Q: What does r2SCAN on HSE06 geometries give for an Al–Cu defect pair (Al_Hf–Cu_i) in baddeleyite-type HfO2 (charge -1, spin 1/2, about C1 symmetry, nucleus: O with 4 Hf at 2.13 to 2.28 Å, 3.04 Å from the atom with the most spin) (remark: this charge is never the stable one)?
A: The quadrupole coupling eQVzz/h of ¹⁷O is -0.38 MHz and the net spin on the atom (in its Voronoi cell) is 0.064 electrons.